FrInO$_2$ (110) surface (I-42d), 15.7-Å-thick slab by HSE06 hybrid DFT -> calculated direct gap E$_g$,dir 2.783 eV